Simulation summary

crystal	symmetry	system	functional	remark	result
Cl interstitial defect in amorphous InGaZnO4, cooling rate = 3 K/ps	-	at a site where it rests at charge -1 as a chloride ion, with Cl bonded to Ga at 2.43 Å, In at 2.60 Å, Zn at 2.71 Å, Fermi level at the conduction band minimum, against ½Cl2	r²SCAN	a learned potential made the glass; not checked against measurements; one site in one model; includes a lasting rearrangement of the glass	formation energy of the defect in the -1 charge state -0.93 eV
α-cristobalite SiO2(101) with 4.9 single silanols per nm²	-	band of the antisymmetric Si-O stretch of O bonded to La and two Si (one mode per cell) at the reacting site after the step La-O-H* + HfCl4 → La-O-HfCl3* + HCl (earlier: LaCp3 binds at O-H and loses Cp as CpH, then H2O replaces the grafted group's Cp with OH, releasing CpH (twice)), 1.6 nm² cell	rev-vdW-DF2	not checked against measurements; the product may have lower forms	infrared intensity per cell for polarization perpendicular to the surface 260 km/mol
wurtzite ZnO with Na on 4.17% of the cation sites and Y on 4.17% of the cation sites	-	stress-free, one quasi-random Zn44Na2Y2O48 cell, lowest unconstrained path found for polarization reversal in 48 formula units	r²SCAN	not checked against measurements	switching barrier Eb 54.5 meV per formula unit
Mo (molybdenum)	#229	Ta_Mo-C_i pair, 108-site supercell	r²SCAN	not checked against measurements	binding energy (most stable structure identified, positive for attraction and negative for repulsion) 0.163 eV